DFT results

harmonic transition-state theory on rev-vdW-DF2 gives the surface reaction MoO2(NH2)(ads) → MoO(NH)(OH)(ads) on Mo/N-terminated β-Mo2N(001) (remark: this method missed its lab check on barriers) a log10 k_fwd (s⁻¹) at 200 °C of -1.9, a log10 k_fwd (s⁻¹) at 300 °C of 0.7, a log10 k_fwd (s⁻¹) at 400 °C of 2.5 and a log10(k_rev/s⁻¹) at 300 °C of 6.1.
harmonic transition-state theory on optB88-vdW//rev-vdW-DF2 gives SiN(CH3)2_ads + H_ads -> HN(CH3)2_ads + Si_ads on Mo5Si3(110) (Si-terminated) (remark: the same calculation in rev-vdW-DF2 missed its lab check on barriers; the saddle is only one stage's, and another may be higher; DFT didn't follow the whole path) a log10 of the forward rate coefficient in s⁻¹ per surface site at 200 °C, for unit coverages of the reactants of -9.6, a log10 of the forward rate coefficient in s⁻¹ per surface site at 300 °C, for unit coverages of the reactants of -5.8, a log10 of the forward rate coefficient in s⁻¹ per surface site at 400 °C, for unit coverages of the reactants of -3.0 and a log10(k_rev/s⁻¹) at 300 °C, per site at unit coverages of 3.8.
harmonic transition-state theory on rev-vdW-DF2 predicts that the reaction CHCHCHO* → CCHCHO* + H* on Cu(111) (remark: this method missed its lab check on barriers) has a log10 k_fwd (s⁻¹) at 200 °C of 3.9, a log10 k_fwd (s⁻¹) at 300 °C of 5.5, a log10 k_fwd (s⁻¹) at 400 °C of 6.6 and a log10(k_rev/s⁻¹) at 300 °C, per site at unit coverages of 7.9.
harmonic transition-state theory on r²SCAN+rVV10//rev-vdW-DF2 gives the reaction Si2H6* → 2 SiH3* on Si-terminated C54-TiSi2(111) precovered with 8.8 Si per nm² (lateral cell area: 1.36 nm²) (remark: the same calculation in rev-vdW-DF2 missed its lab check on clean surfaces' barriers) a log10 k_fwd (s⁻¹) at 200 °C of 2.8, a log10 k_fwd (s⁻¹) at 300 °C of 4.4, a log10 k_fwd (s⁻¹) at 400 °C of 5.5, a log10(k_rev/s⁻¹) at 300 °C, per site at unit coverages of -4.5 and a log10 of the reaction probability per gas-surface collision at 300 °C of -8.1.
harmonic transition-state theory on rev-vdW-DF2 predicts that W(C2H5)F2(ads) → W(C2H5)F(ads) + F(ads) on the W(110) surface (remark: this method missed its lab check on barriers) has a log10 k_fwd (s⁻¹) at 200 °C of 10.2, a log10 k_fwd (s⁻¹) at 300 °C of 10.8, a log10 k_fwd (s⁻¹) at 400 °C of 11.2 and a log10(k_rev/s⁻¹) at 300 °C, per site at unit coverages of 9.3.
harmonic transition-state theory on r²SCAN+rVV10//rev-vdW-DF2 gives loss of one H atom from adsorbed CH3N(CH3)CH2CH2NCH3 to the surface, forming CH3N(CH3)CH2CHNCH3* and H*, on Si-terminated CoSi2(111) (remark: the same calculation in rev-vdW-DF2 missed its lab check on barriers) a log10 k_fwd (s⁻¹) at 200 °C of 5.1, a log10 k_fwd (s⁻¹) at 300 °C of 6.6, a log10 k_fwd (s⁻¹) at 400 °C of 7.7 and a log10(k_rev/s⁻¹) at 300 °C, per site at unit coverages of 5.6.
harmonic transition-state theory on optB88-vdW//rev-vdW-DF2 predicts that the bond-breaking step that turns adsorbed Ti(NH2)F3 into adsorbed Ti(NH2)F2 plus fluorine adatom on N/Ti-terminated TiN(100) (remark: the same calculation in rev-vdW-DF2 missed its lab check on barriers) has a log10 k_fwd (s⁻¹) at 200 °C of -6.5, a log10 k_fwd (s⁻¹) at 300 °C of -3.0, a log10 k_fwd (s⁻¹) at 400 °C of -0.5 and a log10(k_rev/s⁻¹) at 300 °C, per site at unit coverages of 7.1.
harmonic transition-state theory on r²SCAN+rVV10//rev-vdW-DF2 gives loss of one H atom from adsorbed CH3CH2CH2C to the surface, forming CH3CH2CHC* and H*, on Si-terminated NbSi2(10-12) (remark: the same calculation in rev-vdW-DF2 missed its lab check on barriers) a log10 k_fwd (s⁻¹) at 200 °C of 4.9, a log10 k_fwd (s⁻¹) at 300 °C of 6.2, a log10 k_fwd (s⁻¹) at 400 °C of 7.2 and a log10(k_rev/s⁻¹) at 300 °C, per site at unit coverages of 5.0.
harmonic transition-state theory on optB88-vdW//rev-vdW-DF2 predicts that the ScBr3* + H* → ScBr2* + HBr* step on the (111) surface of Al3Sc with mixed Al/Sc termination (remark: the same calculation in rev-vdW-DF2 missed its lab check on barriers; no saddle, and the path may rise further) has a log10 of the forward rate coefficient in s⁻¹ per surface site at 200 °C, for unit coverages of the reactants of -13.9, a log10 of the forward rate coefficient in s⁻¹ per surface site at 300 °C, for unit coverages of the reactants of -8.8 and a log10 of the forward rate coefficient in s⁻¹ per surface site at 400 °C, for unit coverages of the reactants of -5.3.
harmonic transition-state theory on optB88-vdW//rev-vdW-DF2 gives the reaction Rh(CO)2* → Rh(CO)* + CO* on Si-terminated MnP-type RhSi(011) (axes b < a < c) (remark: the same calculation in rev-vdW-DF2 missed its lab check on barriers) a log10 k_fwd (s⁻¹) at 200 °C of 3.5, a log10 k_fwd (s⁻¹) at 300 °C of 5.1, a log10 k_fwd (s⁻¹) at 400 °C of 6.2 and a log10(k_rev/s⁻¹) at 300 °C, per site at unit coverages of 10.2.
harmonic transition-state theory on r²SCAN+rVV10//rev-vdW-DF2 predicts that loss of one I atom from adsorbed AlBrI to the surface, forming AlBr* and I*, on Al-terminated Al3Ti(110) (remark: the same calculation in rev-vdW-DF2 missed its lab check on barriers) has a log10 k_fwd (s⁻¹) at 200 °C of 10.0, a log10 k_fwd (s⁻¹) at 300 °C of 10.4, a log10 k_fwd (s⁻¹) at 400 °C of 10.7 and a log10(k_rev/s⁻¹) at 300 °C, per site at unit coverages of 12.5.
harmonic transition-state theory on optB88-vdW//rev-vdW-DF2 predicts that the reaction CH3CHC* → CH3CC* + H* on Al/Co-terminated CoAl(110) (remark: the same calculation in rev-vdW-DF2 missed its lab check on barriers) has a log10 k_fwd (s⁻¹) at 200 °C of 6.4, a log10 k_fwd (s⁻¹) at 300 °C of 7.7, a log10 k_fwd (s⁻¹) at 400 °C of 8.6 and a log10(k_rev/s⁻¹) at 300 °C, per site at unit coverages of 4.7.
harmonic transition-state theory on r²SCAN+rVV10//rev-vdW-DF2 gives loss of a C atom from CH2C* to give CH2* + C* on an Al-terminated θ-CuAl2(001) slab (remark: the same calculation in rev-vdW-DF2 missed its lab check on barriers) a log10 k_fwd (s⁻¹) at 200 °C of -6.7, a log10 k_fwd (s⁻¹) at 300 °C of -3.3, a log10 k_fwd (s⁻¹) at 400 °C of -0.8 and a log10(k_rev/s⁻¹) at 300 °C, per site at unit coverages of -4.9.
harmonic transition-state theory on RPBE//rev-vdW-DF2 gives the reaction Al(C2H5)2(Cp)* → Al(C2H5)(Cp)* + C2H5* on Al/Rh-terminated RhAl(110) a log10 k_fwd (s⁻¹) at 200 °C of 10.8, a log10 k_fwd (s⁻¹) at 300 °C of 11.2, a log10 k_fwd (s⁻¹) at 400 °C of 11.4, a log10(k_rev/s⁻¹) at 300 °C, per site at unit coverages of 6.7 and a log10 of the reaction probability per gas-surface collision at 300 °C of -5.8.
harmonic transition-state theory on r²SCAN+rVV10//rev-vdW-DF2 predicts that cleavage of oxygen from surface-bound MoOCl4, with MoCl4 and O both staying adsorbed, on tetragonal MoSi2(112) terminated by silicon (remark: the same calculation in rev-vdW-DF2 missed its lab check on barriers; the surface itself rearranges; an earlier saddle may be higher; it probably has a faster way to split; only an estimate, as no saddle converged; further bonds break past the saddle) has a log10 k_fwd (s⁻¹) at 200 °C of 10.9, a log10 k_fwd (s⁻¹) at 300 °C of 11.1, a log10 k_fwd (s⁻¹) at 400 °C of 11.3, a log10(k_rev/s⁻¹) at 300 °C, per site at unit coverages of 6.9 and a log10 of the reaction probability per gas-surface collision at 300 °C of 0.0.
harmonic transition-state theory on rev-vdW-DF2 predicts that the reaction Ta((CH3)3CN)(N(CH3)2)3* → Ta((CH3)3CN)(N(CH3)2)2* + N(CH3)2* on N-terminated ε-TaN(10-11) (remark: this method missed its lab check on barriers) has a log10 k_fwd (s⁻¹) at 200 °C of 13.0, a log10 k_fwd (s⁻¹) at 300 °C of 13.0, a log10 k_fwd (s⁻¹) at 400 °C of 13.0, a log10(k_rev/s⁻¹) at 300 °C, per site at unit coverages of -6.2 and a log10 of the reaction probability per gas-surface collision at 300 °C of 0.0.
harmonic transition-state theory on r²SCAN+rVV10//rev-vdW-DF2 gives AlHF2(ads) → AlF2(ads) + H(ads) on the Ir(111) surface (remark: the same calculation in rev-vdW-DF2 missed its lab check on barriers; a bond is so stretched that an adsorbate may be little more than its pieces; no saddle was found on the path) a log10 k_fwd (s⁻¹) at 200 °C of 11.5, a log10 k_fwd (s⁻¹) at 300 °C of 11.9 and a log10 k_fwd (s⁻¹) at 400 °C of 12.2.
harmonic transition-state theory on RPBE//rev-vdW-DF2 gives CH3OH(ads) → CH3(ads) + OH(ads) on Cl-covered Rh(111), initial Cl coverage 6.0 atoms nm⁻² (lateral cell area: 1.01 nm²) a log10 k_fwd (s⁻¹) at 200 °C of -8.8, a log10 k_fwd (s⁻¹) at 300 °C of -5.2, a log10 k_fwd (s⁻¹) at 400 °C of -2.6, a log10(k_rev/s⁻¹) at 300 °C, per site at unit coverages of -1.9 and a log10 of the probability of reaction per impinging gas molecule at 300 °C, provided the layer does not block it of -22.4.
harmonic transition-state theory on rev-vdW-DF2 predicts that the surface reaction Ti(CH3)Cl3* + AlI2* → Ti(CH3)Cl2* + AlClI2* on the Al-terminated γ-TiAl(110) surface (remark: this method missed its lab check on barriers) has a log10 of the forward rate coefficient in s⁻¹ per surface site at 200 °C, for unit coverages of the reactants of 8.4, a log10 of the forward rate coefficient in s⁻¹ per surface site at 300 °C, for unit coverages of the reactants of 9.2, a log10 of the forward rate coefficient in s⁻¹ per surface site at 400 °C, for unit coverages of the reactants of 9.8 and a log10(k_rev/s⁻¹) at 300 °C, per site at unit coverages of 12.0.
harmonic transition-state theory on optB88-vdW//rev-vdW-DF2 predicts that the bond-breaking step that turns adsorbed Hf(NH2)I2 into adsorbed Hf(NH)I2 plus hydrogen adatom on Hf/N-terminated HfN(100) (remark: the same calculation in rev-vdW-DF2 missed its lab check on barriers; the program warned about an electronic state; the barrier may be too low, as DFT didn't follow the whole path) has a log10 k_fwd (s⁻¹) at 200 °C of 7.4, a log10 k_fwd (s⁻¹) at 300 °C of 8.4, a log10 k_fwd (s⁻¹) at 400 °C of 9.1 and a log10(k_rev/s⁻¹) at 300 °C, per site at unit coverages of 2.8.
harmonic transition-state theory on RPBE//rev-vdW-DF2 gives Mo(CH3)Cl2* → MoCl2* + CH3* on Mo(110) a log10 k_fwd (s⁻¹) at 200 °C of 12.3, a log10 k_fwd (s⁻¹) at 300 °C of 12.4, a log10 k_fwd (s⁻¹) at 400 °C of 12.4 and a log10(k_rev/s⁻¹) at 300 °C, per site at unit coverages of 3.5.
harmonic transition-state theory on rev-vdW-DF2 gives the bond-breaking step that turns adsorbed HCHO into adsorbed CH2 plus oxygen adatom on Ni/Si-terminated NiSi(111) (remark: this method missed its lab check on barriers) a log10 k_fwd (s⁻¹) at 200 °C of 5.5, a log10 k_fwd (s⁻¹) at 300 °C of 6.8, a log10 k_fwd (s⁻¹) at 400 °C of 7.8, a log10(k_rev/s⁻¹) at 300 °C, per site at unit coverages of -2.7 and a log10 of the reaction probability per gas-surface collision at 300 °C of 0.0.
harmonic transition-state theory on optB88-vdW//rev-vdW-DF2 gives the reaction PF2* → PF* + F* on Al-terminated RuAl(100) (remark: the same calculation in rev-vdW-DF2 missed its lab check on barriers; further bonds break past the saddle) a log10 k_fwd (s⁻¹) at 200 °C of 10.8, a log10 k_fwd (s⁻¹) at 300 °C of 11.1, a log10 k_fwd (s⁻¹) at 400 °C of 11.3 and a log10(k_rev/s⁻¹) at 300 °C, per site at unit coverages of -3.8.
harmonic transition-state theory on optB88-vdW//rev-vdW-DF2 predicts that the reaction CHCCHCCCH* + O* → CHCCCHCC* + OH* on Ru(10-11) (remark: the same calculation in rev-vdW-DF2 missed its lab check on barriers) has a log10 of the forward rate coefficient in s⁻¹ per surface site at 200 °C, for unit coverages of the reactants of -2.7, a log10 of the forward rate coefficient in s⁻¹ per surface site at 300 °C, for unit coverages of the reactants of 0.1, a log10 of the forward rate coefficient in s⁻¹ per surface site at 400 °C, for unit coverages of the reactants of 2.1 and a log10(k_rev/s⁻¹) at 300 °C, per site at unit coverages of 4.3.